Simulation summary

- SnHf2Sb3 (P-4m2, no. 115): r2SCAN bulk modulus B0 94 GPa
- Ni7Ge4 (P-6m2): r2SCAN absorption cross section per unit volume of a small sphere in water from 400 to 700 nm 21 μm²/μm³, absorption cross section per unit volume of a small sphere in water from 700 to 1350 nm 5.8 μm²/μm³
- LaCo6Ge4 (P-6m2): r2SCAN enthalpy of formation -0.20 eV per atom
- MnHg2NaCl8 (P-1, no. 2): HSE06 computed electronic band gap 1.91 eV
- CsCl-type YSb (Pm-3m): r²SCAN+rVV10 DOS at EF with SOC 0.47 per eV per atom
- BaGe2O2N2 (Pbcn, no. 60): r2SCAN mh* (∥ c) 1.5 m₀, a-axis hole effective mass 1.8 m₀, b-axis hole mass mh,b 3.0 m₀
- Tl2TcClF5 (I4mm): r2SCAN number of 6s electrons per thallium atom in filled states 1.9, barycentre of the filled part of the Tl 6s band referenced to the valence band edge Ev -3.09 eV, number of 6p electrons per thallium atom in filled states 0.4, barycentre of the filled part of the Tl 6p band referenced to the valence band edge Ev -3.74 eV, number of 4d electrons per technetium atom in filled states 4.6, barycentre of the filled part of the Tc 4d band referenced to the valence band edge Ev -3.24 eV
- Sn2Ag2Mg2Ca (R-3m, no. 166): r2SCAN product of resistivity and electron mean free path along the least favourable axis 32.3 ×10⁻¹⁶ Ω m²
- Nb2PbO6 (R3, no. 146): r2SCAN basal-plane hole effective mass 14 m₀, mh* (∥ c) 0.88 m₀
- MnCr3P4O16 (Pm, no. 6): r²SCAN+U second-order elastic constant C46 8.7 GPa
- SnCuLa (P6_3/mmc, no. 194): r2SCAN closest Cu–Sn contact distance 2.63 angstrom, closest La–Cu contact distance 3.37 angstrom
- La2Ni4PtGe3 (P-4m2): r2SCAN ε2 at 0.5 eV excluding the intraband (Drude) term 71, ε2 at 0.75 eV excluding the intraband (Drude) term 32, ε2 at 1 eV excluding the intraband (Drude) term 25, ε2 at 1.25 eV excluding the intraband (Drude) term 25, ε2 at 1.5 eV excluding the intraband (Drude) term 19, ε2 at 2 eV excluding the intraband (Drude) term 17